Calculated properties

Crystal	Space group	Case	Method	Remark	Result
FeB-type YPt	Pnma	r2SCAN structure, axes b < c < a	HSE06	-	v$_F$ (Fermi-surface average) 5.64 ×10⁵ m/s
isolated system of one neutral sodium atom and one neutral molybdenum atom	-	lowest-energy electronic solution found, vs. two non-interacting atoms	scalar-relativistic Hartree-Fock	not checked against measurements	two-body interaction energy at 0.5 Å separation 940.2 eV; two-body interaction energy at 0.6 Å separation 517.7 eV; two-body interaction energy at 0.7 Å separation 302.7 eV; two-body interaction energy at 0.8 Å separation 190.8 eV; two-body interaction energy at 0.9 Å separation 128.3 eV; two-body interaction energy at 1 Å separation 88.96 eV
the reaction Ru(dmbd)(CO)3* → Ru(CO)3* + dmbd* on Ru(0001) precovered with 1.3 dmbd per nm²	-	1.59 nm² cell, dmbd: 2,3-dimethylbutadiene	r2SCAN+rVV10//rev-vdW-DF2	the same calculation in rev-vdW-DF2 missed its lab check on clean surfaces' barriers; a lower path may have been missed; only an estimate, as no saddle converged	transition-state energy referenced to the vapor-phase reactant -2.87 eV
freestanding Hf$_{0.5}$Zr$_{0.5}$O$_2$ membrane with (011) faces and 8 cation layers, derived from the monoclinic P21/c polymorph	-	1 H$_2$O adsorbed on each side of the slab per 38 Å² cell, alternating Hf and Zr cation planes	r2SCAN+rVV10	not checked against measurements	effective coordination number (ECoN) of cation layer 1, counted from the surface (average of the two surfaces) 5.8; effective coordination number (ECoN) of cation layer 2, counted from the surface (average of the two surfaces) 6.65; effective coordination number (ECoN) of cation layer 3, counted from the surface (average of the two surfaces) 6.8; effective coordination number (ECoN) of cation layer 4, counted from the surface (average of the two surfaces) 6.7
a-Si:H with 10 at.% H (H$_{12}$Si$_{108}$ model)	-	reaction Si-H + H2 → Si-H + H2 of one molecule with one Si-H bond, at one 1.5 Å bond picked for a low transition state, with the attacked Si bonded to 1 H and 3 Si, and the leaving H to 1 Si	r2SCAN+rVV10	a learned potential made the glass	theoretical Γ-point band gap of the cell before the molecule is introduced 1.36 eV; theoretical cell bandgap at the Γ point with the molecule adjacent, prior to reaction 1.32 eV; theoretical band gap E$_g$ of the simulation cell (Γ point, product) 1.36 eV
oxygen-deficient, lanthanum-doped ZrO$_2$ in the polar Pca21 structure (compensating vacancies on 1.56% of O sites, dopants on 6.25% of cation sites and filling adjacent cation layers one by one along the c axis)	-	mechanically free, Zr$_{30}$La$_2$O$_{63}$ cell, lowest of the unconstrained pathways found for reversing the polarization of 32 formula units	r2SCAN+rVV10	-	V$_{TS}$ per cation 34.67 Å³; theoretical band gap (at the transition state) 4.07 eV
sinoite (Si$_2$N$_2$O)	-	C$_\text{N}$–C$_\text{N}$ pair, charge +1, spin 1/2, about C1 symmetry, nucleus: Si with 1 O at 1.61 Å, 2 N at 1.72 Å and 1 C at 1.87 Å, 1.87 Å from the atom with the most spin	HSE06	this charge is never the stable one; the isotropic part lacks core polarization	A$_{iso}$(²⁹Si) 28.3 MHz; silicon-29 dipolar hyperfine coupling constant (A∥ − A$_{iso}$)/2 1.50 MHz
gas-phase reaction InMe(NH2)2 → In(NH2)2 + Me	-	-	ωB97M-V//PBE0-D3(BJ)	not checked against measurements	BDE_298 273.1 kJ mol⁻¹; Gibbs free energy of reaction at 298 K and 1 bar 230 kJ mol⁻¹; Gibbs free energy of reaction at 500 K and 1 bar 199 kJ mol⁻¹; Gibbs free energy of reaction at 700 K and 1 bar 169 kJ mol⁻¹